DFT results

[DFT-PBE] cubic Ba2BiTaO6 in Fm-3m, -1.5% uniaxial strain along [001]: lowest q = 0 optical phonon frequency ν_opt (minus sign if imaginary) = -142.2 cm⁻¹
[EAM (force field)] W3Re in Immm, +1.5% uniaxial strain along [001]: lowest q = 0 optical phonon frequency ν_opt (minus sign if imaginary) = 111.5 cm⁻¹
[PET-MAD-S 1.6 (machine-learned potential)] Na2AuClBr2 in P3m1: lowest q = 0 optical phonon frequency ν_opt (minus sign if imaginary) = -54.64 cm⁻¹
[PET-OMAD-S (machine-learned potential)] InZnPS in #160: lowest q = 0 optical phonon frequency ν_opt (minus sign if imaginary) = 57.31 cm⁻¹
[DFT-PBEsol] hexagonal diamond tin, -3% biaxial strain in the (11-20) plane, other dimensions held: lowest q = 0 optical phonon frequency ν_opt (minus sign if imaginary) = 15.14 cm⁻¹
[DFT-r2SCAN] Y3Na3Se5S in #8, at 1 GPa: lowest q = 0 optical phonon frequency ν_opt (minus sign if imaginary) = 86.78 cm⁻¹, orientationally averaged electronic relative permittivity εr,∞ = 5.327, n∞ (orientational average) = 2.308
[DFT-PBEsol] ZrSSe, 2D sheet, +1% biaxial strain in its plane: lowest q = 0 optical phonon frequency ν_opt (minus sign if imaginary) = 114.8 cm⁻¹
[Stillinger-Weber (force field)] Hg2SeS in #115, -1.2% biaxial strain in the (100) plane: lowest q = 0 optical phonon frequency ν_opt (minus sign if imaginary) = 68.89 cm⁻¹